First-principles data

At the AM05 level, CaCuFeGe2 [I-4m2] (remark: not the ground state; doubtful: it includes the strain energy of another functional's geometry) shows a formation enthalpy of -0.30 eV/atom. At the DFT-PBEsol level, AgPAsN [I2₁2₁2₁, no. 24] shows a volume per atom of 16.3 Å³ per atom. According to vdW-DF2, manganese monoboride [Cmcm, no. 63] (+1.6% biaxial strain in the (010) plane, other dimensions held) has an average DOS within approximately ±0.2 eV of the Fermi level of 0.696 states/eV per atom, an average band velocity magnitude at E_F of 2.418 10⁵ m/s, a spin polarization near E_F of 20.76 % and a maximum local spin moment of 1.661 μB. At the DFT-HSE06 level, GaRb₆BAs₄ [C2, no. 5] shows a formation enthalpy of -0.42 eV/atom. According to DFT-PBEsol, Ni₂PdCoFe₄ [I4/mmm, no. 139] has a total magnetic moment per atom of 1.71 μB/atom. At the HSE06+D3(BJ) level, Pt₃Ta₂S₄Se₆ [P3m1, no. 156] shows an average DOS within approximately ±0.4 eV of the Fermi level of 0.217 states/eV per atom. At the AM05 level, PtPd₂La₃Li₃Si₃ [Imm2, no. 44] (on the lattice of Li3Sc3Pd2PtSi3) (remark: doubtful) shows a CBM effective mass of 0.61 m_0. At the HSE06+D3 level, C₂₂H₁₈B₂ [P2₁/c, no. 14] (at 8 GPa) (remark: doubtful) shows an orientationally averaged effective hole mass (harmonic average) of 1.915 m_0. At the r²SCAN+SOC level, IrRe₃ [Pm3̄m, no. 221] shows an average DOS within approximately ±0.2 eV of the Fermi level of 0.682 states/eV per atom. According to LDA (VWN), AuCu [Pm-3m] (-2.4% biaxial strain in the (001) plane) has an average DOS within approximately ±0.2 eV of the Fermi level of 0.308 states/eV per atom and an average band velocity magnitude at E_F of 10.48 10⁵ m/s. According to DFT-r2SCAN, niobium tetratelluride [P4/mcc, no. 124] (+2.25% uniaxial strain along [001], other dimensions held) has a mean nearest-neighbor separation of 2.912 Å, a shortest Te–neighbor distance in the first coordination shell of 2.912 Å and a maximum first-shell bond length around tellurium of 2.981 Å. According to mTASK, tetragonal calcium titanate [I4/mcm, no. 140] (-2.25% uniaxial strain along [001], other dimensions held) (remark: doubtful) has a CBM effective mass of 0.80 m_0.